Computed values

crystal; symmetry; system; theory; density of states within about 0.2 eV of the Fermi level [states/eV per atom]
monoclinic WP4; C2/m; -; LDA; 0.324
monoclinic Hf3S4Te2; C2/m; (100) plane strained biaxially by -1%; LDA; 0.163